- bare W(110) versus amorphous Si3N4 with 4.3 NH2 and 4.3 NH per nm², initial uptake of Mo(CO)6 after the inhibitor 1,2,4-triazole (100 Pa; a layer with a one-molecule gap in each cell wherever it stays), precursor at 10 Pa: transition-state theory on r2SCAN+rVV10 (no better than guessing on published processes) (remark: this method missed its lab check on sticking probabilities; first steps on ideal surfaces, not a film's selectivity; one patch of a glass that a learned potential made; the slab has a lower form; this approach missed its lab check on selectivity; uptake on W(110) may be too high) log10 of the uptake rate on W(110) over that on Si3N4 (150 °C) 11.8, log10 of the uptake rate on W(110) over that on Si3N4 (250 °C) 10.3, log10 of the uptake rate on W(110) over that on Si3N4 (350 °C) 9.3